AM05 run on Zr4GaGeC2 (P-6m2), on the lattice of Zr4GaSnC2 finished: density of states within about 0.2 eV of the Fermi level = 0.359 states/eV per atom
r2SCAN run on orthorhombic TiVGe (Pmmn) finished: density of states within about 0.2 eV of the Fermi level = 0.528 states/eV per atom
r2SCAN-L run on trigonal Zr3S4Te2 (P-3m1), +1% biaxial strain in the (0001) plane finished: density of states within about 0.2 eV of the Fermi level = 0.188 states/eV per atom
HSE06 run on LaAl2Sb (P4/mmm) finished: density of states within about 0.2 eV of the Fermi level = 0.344 states/eV per atom, shear modulus (Hill average) = 39.73 GPa, Young's modulus (Hill average) = 98.35 GPa, elastic constant C11 = 102.9 GPa, elastic constant C12 = 47.84 GPa, elastic constant C13 = 40.85 GPa
PBEsol run on cubic TiNb2V (F-43m) finished: density of states within about 0.2 eV of the Fermi level = 1.889 states/eV per atom, mean Fermi velocity = 3.563 10⁵ m/s, Drude plasma energy (mean over directions) = 7.053 eV, resistivity times mean free path, ρλ (mean over directions) = 4.074 10⁻¹⁶ Ω m²
BEEF-vdW run on LaPdHgGa2 (I-4m2) finished: density of states within about 0.2 eV of the Fermi level = 0.678 states/eV per atom
WC run on tetragonal WRu2Cu (P4/mmm), on the lattice of WPt2Cu finished: density of states within about 0.2 eV of the Fermi level = 1.267 states/eV per atom
PBEsol run on orthorhombic Sr2Cd3O5 (Cmmm) finished: density of states within about 0.2 eV of the Fermi level = 0.125 states/eV per atom
PBEsol run on In3Ga (Pm-3m), on the lattice of In3Sn (remark: doubtful) finished: density of states within about 0.2 eV of the Fermi level = 0.556 states/eV per atom, mean Fermi velocity = 9.744 10⁵ m/s
r2SCAN-L run on rhombohedral Zr2Mo3Ir (R-3m), +1.5% shear strain between [11-20] and [1-100] finished: density of states within about 0.2 eV of the Fermi level = 0.773 states/eV per atom
r2SCAN run on PtGa (P63/mmc) finished: density of states within about 0.2 eV of the Fermi level = 0.227 states/eV per atom, Drude plasma energy (mean over directions) = 7.063 eV, Drude plasma energy (in the basal plane) = 7.986 eV, Drude plasma energy (along c) = 4.702 eV, resistivity times mean free path, ρλ (mean over directions) = 12.03 10⁻¹⁶ Ω m², resistivity times mean free path, ρλ (in the basal plane) = 9.441 10⁻¹⁶ Ω m²
LDA run on LiCaRuGa3 (R3m), -1.5% biaxial strain in the (0001) plane finished: density of states within about 0.2 eV of the Fermi level = 0.609 states/eV per atom
vdW-DF2 run on tetragonal SrZrAu2 (P4/mmm) finished: density of states within about 0.2 eV of the Fermi level = 1.121 states/eV per atom, mean Fermi velocity = 2.797 10⁵ m/s
r2SCAN+rVV10 run on L12 AuPd3 (Pm-3m) finished: density of states within about 0.2 eV of the Fermi level = 1.226 states/eV per atom, mean Fermi velocity = 3.006 10⁵ m/s
mBEEF run on trigonal HfRePtSe6 (P3m1) finished: density of states within about 0.2 eV of the Fermi level = 0.379 states/eV per atom, spin polarisation near the Fermi level = 29.31 %, largest spin moment on one atom = 1.543 μB
WC run on SrLaO4 (Cm) (remark: doubtful: a missing or small moment may come from starting with too little spin, or none) finished: density of states within about 0.2 eV of the Fermi level = 1.141 states/eV per atom